crystal & system & method & remark & total kinetic energy of the slab atoms after 1.3 fs [eV] & total kinetic energy of the slab atoms after 13 fs [eV] & total kinetic energy of the slab atoms after 24.9 fs [eV] & total kinetic energy of the slab atoms after 37.2 fs [eV] & total kinetic energy of the slab atoms after 50 fs [eV] & total kinetic energy of the slab atoms after 62.9 fs [eV] \\
\hline
Si(100)-(2×1), with one Cl on each dimer atom & one impact of a neutral 5 eV Cl atom, incident along the normal, on a line that passes 1.91 Å from Si 1.2 Å below the top and 0.14 Å from Si 2.5 Å below the top, slab at 0 K, depths below the host's highest atom, negative above it & r2SCAN molecular dynamics & one trajectory, not a mean & 0.00 & 0.01 & 0.01 & 0.04 & 0.20 & 0.44 \\